Calculated properties

We ran B2GP-PLYP-D3(BJ)//ωB97X-D3(BJ) on the gas-phase dissociative electron attachment e⁻ + IMe → C5H7N2 (SMILES [CH2]n1[c-][n+](C)cc1) + H⁻ (parent molecule: 1,3-dimethylimidazol-2-ylidene) (remark: not checked against measurements) and found that its thermochemical threshold energy at 0 K is 3.46 eV.
We ran r2SCAN-D4/SMD//B3LYP-D4 on the aqueous cleavage of the Si-Si bond of SiH2(SiH3)-SiH3 (a cluster model of silicon) by HF (3 further explicit waters, etchant at 1 mol/L, direct path with no adduct) (remark: this method missed its lab check; the change with temperature is unreliable) and found that its log10 of the Eyring rate per bond in s⁻¹ (80 °C, 1 mol/L of etchant) is -3.6.
We ran transition-state theory on rev-vdW-DF2//r2SCAN+rVV10 on the reaction Cl* + H* → HCl(g) (recombinative desorption) with one atom from each of two neighbouring top atoms that aren't dimerised (GeH-Cl and GeH-H) on otherwise H-covered Si(001)-2×1, with its top three layers of Ge (2.36 nm² cell) (remark: r2SCAN+rVV10 missed its lab check on barriers; a lower path may exist) and found that its log10 of the rate constant of crossing the barrier in s⁻¹ (400 °C) is 1.5, its log10 of the rate constant of crossing the barrier in s⁻¹ (600 °C) is 4.2, its log10 of the rate constant of crossing the barrier in s⁻¹ (800 °C) is 5.9 and its log10 of the rate constant of crossing the barrier in s⁻¹ (1000 °C) is 7.1.
When an isolated pair of neutral Sc and Ru atoms (lowest electronic state found) is calculated with scalar-relativistic r2SCAN, the highest occupied orbital energy (0.25 Å apart) is -6.38 eV, the highest occupied orbital energy (0.3 Å apart) is -6.65 eV, the highest occupied orbital energy (0.35 Å apart) is -5.51 eV, the highest occupied orbital energy (0.4 Å apart) is -5.77 eV, the highest occupied orbital energy (0.45 Å apart) is -3.94 eV and the highest occupied orbital energy (0.5 Å apart) is -1.61 eV.
When substitutional rhodium in diamond-cubic germanium (space group #227) is calculated with r2SCAN with HSE06 band edges (remark: an unsure finite-size correction; this method missed its lab check on levels), the zero phonon line (hole capture at charge -1) is 0.43 eV.
We ran r2SCAN on an extra Ir atom in amorphous W2N (relaxed from the largest voids, mean over sites) (remark: this method missed its lab check; a learned potential made the glass; the glass settled further at some sites; single hops understate the barrier to diffusion) and found that its barrier of the easiest single hop is 1.81 eV and its solution energy at the easiest hop's saddle (against bulk Ir) is 2.02 eV.
When gaseous Si(SiH3)Cl2⁻ (singlet, anion of: dichloro(silyl)silicon) is calculated with ωB97X-D3(BJ), the zero-point energy is 0.748 eV, the lowest harmonic wavenumber is 102 cm-1 and the highest harmonic wavenumber is 2171 cm-1.
When Cu(hfac)(cod) adsorbed on Cu(111) (cod: 1,5-cyclooctadiene, hfac: hexafluoroacetylacetonate) is calculated with rev-vdW-DF2 (remark: some starts fell apart, so it may be short-lived), the zero-point energy change on adsorption is -0.02 eV, the net Bader charge on the adsorbate is -0.15 e, the work function change on adsorption (one adsorbate per 1.41 nm²) is -0.49 eV and the highest harmonic wavenumber of the adsorbate is 3129 cm-1.
We ran rev-vdW-DF2 on the reaction CHNH2* → NH2* + CH* on Si-terminated PtSi(011) (axes b < a < c) (remark: not checked against measurements; the surface itself rearranges) and found that its reaction energy (each species adsorbed separately) is -0.07 eV.
When the removal of one surface atom as H2O(g) on F-terminated α-cristobalite SiO2(101) surface (4.9 F/nm²) after adsorption of 2.5 HF molecules per nm² (1.63 nm² slab cell) is calculated with rev-vdW-DF2//r2SCAN+rVV10 (remark: not checked against measurements; a rebuilt layer, which a real surface needn't reach; an upper bound), the removal energy (at the easiest site found, with any ligands taken from the surface) is 3.99 eV.
We ran rev-vdW-DF2 on the surface reaction SiIN(C(CH3)(NCH3))(CH3)(ads) → Me-amd(ads) + SiI(ads) on CoSi(100) (Co/Si termination) (Me-amd: N,N'-dimethylacetamidinate) (remark: not checked against measurements; an adsorbate has partly split; close to its periodic image, so may depend on the cell's size) and found that its reaction energy (each species adsorbed separately) is -0.50 eV.
We ran r2SCAN+rVV10 on P21/c monoclinic ZrO2 with 12.5% Gd and 6.25% Ti cation-site substitution and 3.12% compensating O-site vacancies (σ = 0, single SQS configuration, Zr26Gd4Ti2O62) and found that its mean Born effective charge of Gd is 4.06 e, its mean Born effective charge of Zr is 5.25 e, its mean Born effective charge of Ti is 4.89 e and its mean Born effective charge of O is -2.62 e.
We ran dielectric-dependent range-separated hybrid r2SCAN on In adatom on free-standing monolayer InSe (remark: a shallow level, mostly set by the cell's size; depends on the cell's size; such values missed their lab check) and found that its transition level above valence band (+1/0) is 2.44 eV, its transition level below conduction band (+1/0) is 0.74 eV and its transition level relative to the vacuum level (+1/0) is -4.51 eV.
When a platinum interstitial defect in 2H-tungsten diselenide (under the most favourable growth conditions for the dopant, Δμ_Pt = -0.19 eV relative to the elemental phase) is calculated with r2SCAN+rVV10 with HSE06 band edges (remark: a lower state may be missing; the defect may not keep this charge in a larger cell; not checked against measurements), the formation energy with Fermi level at valence band top (charge +2) is 2.82 eV and the formation energy with Fermi level at valence band top (charge +1) is 2.58 eV.
When gaseous MoF5(NCO) (name: pentafluoro(isocyanato)molybdenum) is calculated with PBE0-D3(BJ)//ωB97X-D3(BJ) (remark: not checked against measurements), the vertical ionization energy is 12.27 eV, the adiabatic ionization energy is 11.21 eV and the vertical electron affinity is 3.66 eV.
We ran r2SCAN with a full core hole on an O atom (neighbours Ga at 1.86 Å (which has 4 O), Ga at 1.88 Å (4 O), In at 2.20 Å (5 O); 2.41 Å from the defect) at an O vacancy (charge +2; the missing O was bonded to 2 Ga and 1 Zn; nearest metals Ga at 1.6 Å, Zn at 1.9 Å, Zn at 2.5 Å, Ga at 2.8 Å and Zn at 3.1 Å) in amorphous InGaZnO4 (1 eV broadening, energy scale calibrated to ZnO's measured peak) (remark: not checked against measurements; a learned potential made the glass; includes a lasting rearrangement of the glass) and found that its peak cross-section of the O K-edge absorption (1st of 4 peaks) is 0.99 Mb, its peak cross-section of the O K-edge absorption (2nd of 4 peaks) is 1.02 Mb, its peak cross-section of the O K-edge absorption (3rd of 4 peaks) is 0.43 Mb and its peak cross-section of the O K-edge absorption (4th of 4 peaks) is 0.41 Mb.